First-principles data

| crystal | symmetry | method | shear modulus of elasticity [GPa] | tensile modulus [GPa] |
|---|---|---|---|---|
| Mg2Ge3O8 | R-3m | r²SCAN | 61 | 160 |
| BiIn5 | R32 | GGA-PBEsol | 3 | 9 |
| Sn3Zr5O | P6_3/mcm | r²SCAN | 67 | 172 |
| In8As7N | F-43m | r²SCAN | 28 | 72 |